{"formula": "orthorhombic W2Ru5Ir", "sg": "Amm2, orthorhombic", "xc": "r2SCAN meta-GGA", "D(E_F) [per eV per atom]": 0.72}
{"formula": "Mg4Au3As", "sg": "R-3m", "xc": "r2SCAN meta-GGA", "D(E_F) [per eV per atom]": 0.28}
{"formula": "monoclinic La2ScZrAs4", "sg": "P2/m, monoclinic", "xc": "r2SCAN meta-GGA", "D(E_F) [per eV per atom]": 0.25}
{"formula": "NaLi3U2Se6", "sg": "C2/m", "xc": "r2SCAN meta-GGA", "D(E_F) [per eV per atom]": 0.34}
{"formula": "tetragonal SrBi2Cu2O4Te2", "sg": "I4/mmm, tetragonal", "xc": "r²SCAN+rVV10", "D(E_F) [per eV per atom]": 0.33}
{"formula": "orthorhombic Sc3Hf2In3", "sg": "Immm, orthorhombic", "xc": "r2SCAN meta-GGA", "D(E_F) [per eV per atom]": 0.62}
{"formula": "orthorhombic VMoNi6", "sg": "Pmm2, orthorhombic", "xc": "r2SCAN meta-GGA", "D(E_F) [per eV per atom]": 0.75}
{"formula": "cubic Rh2TiAl", "sg": "Fm-3m, cubic", "xc": "r2SCAN meta-GGA", "D(E_F) [per eV per atom]": 0.72}
{"formula": "orthorhombic MgRh2B2", "sg": "Fddd, orthorhombic", "xc": "r2SCAN meta-GGA", "D(E_F) [per eV per atom]": 0.060}
{"formula": "monoclinic Ba3InSi", "sg": "C2/m, monoclinic", "xc": "r2SCAN meta-GGA", "D(E_F) [per eV per atom]": 0.53}
{"formula": "orthorhombic WMoC2", "sg": "Pmm2, orthorhombic", "xc": "r2SCAN meta-GGA", "D(E_F) [per eV per atom]": 0.17}
{"formula": "tetragonal Ti5RuRh4", "sg": "P4/mmm, tetragonal", "xc": "r2SCAN meta-GGA", "D(E_F) [per eV per atom]": 0.98}